ScVN2 [R-3m] by r2SCAN -> calculated density 5.14 g/cm³, formation energy ΔEcp relative to the most competing phases 53 meV per atom, E_coh 6.28 eV per atom
AgTaWO6 [R3, no. 146] by HSE06 -> calculated minimum direct energy gap 3.21 eV